DFT results

[transition-state theory on ωB97M-V//r2SCAN+rVV10] amorphous HfO₂ with 6.7 OH/nm², reaction O-H* + InMe3 → O-InMe2* + CH4 (InMe3 = trimethylindium) at a full inhibitor layer of (dimethylamino)trimethylsilane (bound by SiMe3(NMe2) + H* → SiC3H9* + C2H7N; 2.5 per nm²), A = 1.19 nm², P = 10 Pa (remark: not checked against measurements; one patch of a glass that a learned potential made; with estimated vibrations): Arrhenius parameter Ea for the rate constant from the adsorbed state at 250 °C = 0.72 eV, log10 of the rate constant from the adsorbed state in s⁻¹ at 250 °C = 6.2, log10(k_rev/s⁻¹) at 250 °C = 1.1, log10 of the reaction probability per impingement at T = 250 °C = -6.3
[transition-state theory on rev-vdW-DF2//r2SCAN+rVV10] W(110) (clean surface), reaction Mo(cht)(CO)3 → C10H7MoO3* + H* (by C-H scission; Mo(cht)(CO)3 = tricarbonyl(cycloheptatriene)molybdenum) at a full inhibitor layer of 3-hexyne (bound by hexyne → C6H9* + ½ H2; 3.4 per nm²), less one molecule per cell,, A = 1.48 nm², P = 10 Pa (remark: not checked against measurements; from a constrained structure, not a true saddle; no path to this product was searched; other bonds change too; the top may be a constrained point on the way into the layer; with estimated vibrations): log10(net TOF / s⁻¹) at 150 °C, without competing reactions = -10.8, log10(net TOF / s⁻¹) at 250 °C, without competing reactions = -9.6, log10(net TOF / s⁻¹) at 350 °C, without competing reactions = -8.7
[rev-vdW-DF2//r2SCAN+rVV10] amorphous SiO₂ with 4.1 OH/nm², reaction C7H5O2* + H* → PhCOOH at a full inhibitor layer of benzoic acid (bound by PhCOOH + OH* → C7H5O2* + H2O; 3.4 per nm²), 1.45 nm² surface unit cell (remark: r2SCAN+rVV10 missed its lab check on layers' densities and losses; an unconfirmed saddle; one patch of a glass that a learned potential made; the slab has a lower form): Ea = 0.75 eV, highest energy barrier from a minimum lying on the path itself = 0.81 eV
[r2SCAN+rVV10] bare (100) face of TiN, reaction ZrCl4 → ZrCl3* + Cl* at a full inhibitor layer of aniline (bound by aniline → C6H6N* + ½ H2; 4.5 per nm²), 1.78 nm² surface unit cell (remark: other bonds change too; the inhibitors move aside, over an unknown barrier): interatomic distance between the reacting zirconium and chlorine atoms at the transition state = 3.50 Å, interatomic distance between the reacting zirconium and titanium atoms at the transition state = 3.41 Å, interatomic distance between the reacting chlorine and titanium atoms at the transition state = 2.67 Å